Calculated properties

Crystal & Case & Theory & Remark & Result \\
\hline
non-crystalline Ga-Zn oxide of metal composition Ga:Zn = 2:1 & O atom (neighbours Ga at 1.80 Å (which has 4 O), Ga at 1.87 Å (4 O), Ga at 2.07 Å (5 O)), defect-free cell from quench 5, reconstructed into a lower-energy geometry, 1 eV spectral smearing, energy scale anchored to the experimental peak of ZnO & r²SCAN with half a core hole & not checked against measurements; a learned potential made the glass & peak cross-section of the O K-edge absorption (1st of 2 peaks) 0.85 Mb; peak cross-section of the O K-edge absorption (2nd of 2 peaks) 1.14 Mb \\
non-crystalline In-Ga oxide of metal composition In:Ga = 1:1 & O atom (neighbours Ga at 1.87 Å (which has 5 O), In at 2.13 Å (6 O), In at 2.20 Å (6 O), In at 2.31 Å (6 O)), quenched structure 7, no defects, broadening of 1 eV, energy axis shifted so the ZnO peak matches experiment & r²SCAN with a full core hole & not checked against measurements; a learned potential made the glass & peak cross-section of the O K-edge absorption (1st of 4 peaks) 1.37 Mb; peak cross-section of the O K-edge absorption (2nd of 4 peaks) 0.59 Mb; peak cross-section of the O K-edge absorption (3rd of 4 peaks) 0.64 Mb; peak cross-section of the O K-edge absorption (4th of 4 peaks) 0.69 Mb \\
non-crystalline In-Ga oxide of metal composition In:Ga = 2:1 & O atom (of a hydroxyl; neighbours Ga at 1.98 Å (which has 5 O), Ga at 2.10 Å (5 O), In at 2.14 Å (6 O); H at 1.005 Å; 1.01 Å from the defect) at interstitial H (charge +1; as a hydroxyl; nearest metals Ga at 2.5 Å, Ga at 2.6 Å, In at 2.7 Å, In at 2.8 Å and In at 2.9 Å), 1 eV broadening applied, energy calibrant: measured ZnO peak & r²SCAN with a full core hole & not checked against measurements; a learned potential made the glass & peak cross-section of the O K-edge absorption (1st of 3 peaks) 0.87 Mb; peak cross-section of the O K-edge absorption (2nd of 3 peaks) 1.14 Mb; peak cross-section of the O K-edge absorption (3rd of 3 peaks) 1.07 Mb \\
a-InGaZnO (In:Ga:Zn = 2:3:1) & O atom (of a hydroxyl; neighbours Ga at 1.88 Å (which has 4 O), In at 2.22 Å (5 O); H at 0.978 Å; 0.98 Å from the defect) at interstitial H (charge +1; as a hydroxyl; nearest metals Ga at 2.3 Å, Zn at 2.5 Å, In at 2.6 Å, Ga at 3.0 Å and In at 3.2 Å), 1 eV broadening applied, energy calibrant: measured ZnO peak & r²SCAN with a full core hole & not checked against measurements; a learned potential made the glass & peak cross-section of the O K-edge absorption (1st of 2 peaks) 1.50 Mb; peak cross-section of the O K-edge absorption (2nd of 2 peaks) 0.37 Mb \\
low-density amorphous InGaZnO$_{4}$ (4.75 g/cm³) & O atom (neighbours Zn at 1.91 Å (which has 4 O), In at 2.10 Å (5 O), In at 2.19 Å (6 O)), quenched structure 6, no defects, broadening of 1 eV, energy axis shifted so the ZnO peak matches experiment & LAK with a full core hole on r²SCAN geometries & not checked against measurements; a learned potential made the glass & peak cross-section of the O K-edge absorption (1st of 2 peaks) 1.07 Mb; peak cross-section of the O K-edge absorption (2nd of 2 peaks) 0.61 Mb \\
non-crystalline In-Zn oxide of metal composition In:Zn = 1:2 & O atom (neighbours Zn at 1.92 Å (which has 4 O), Zn at 1.97 Å (4 O), Zn at 1.99 Å (4 O), In at 2.22 Å (6 O); 3.55 Å from the defect) at an O vacancy (charge 0; the missing O was bonded to 4 Zn; nearest metals Zn at 1.6 Å, Zn at 1.7 Å, Zn at 1.8 Å, Zn at 2.4 Å and Zn at 3.4 Å), 1 eV broadening applied, energy calibrant: measured ZnO peak & r²SCAN with a full core hole & not checked against measurements; a learned potential made the glass & peak cross-section of the O K-edge absorption (1st of 2 peaks) 0.98 Mb; peak cross-section of the O K-edge absorption (2nd of 2 peaks) 0.88 Mb \\
non-crystalline In-Zn oxide of metal composition In:Zn = 5:1 & O atom (of a hydroxyl; neighbours In at 2.18 Å (which has 6 O), In at 2.29 Å (6 O), In at 2.56 Å (6 O); H at 0.975 Å; 0.97 Å from the defect) at interstitial H (charge +1; as a hydroxyl; nearest metals Zn at 2.5 Å, In at 2.6 Å, In at 2.7 Å, In at 2.9 Å and In at 3.1 Å), 1 eV broadening applied, energy calibrant: measured ZnO peak & LAK with a full core hole on r²SCAN geometries & not checked against measurements; a learned potential made the glass & peak cross-section of the O K-edge absorption (1st of 3 peaks) 1.01 Mb; peak cross-section of the O K-edge absorption (2nd of 3 peaks) 1.37 Mb; peak cross-section of the O K-edge absorption (3rd of 3 peaks) 0.49 Mb \\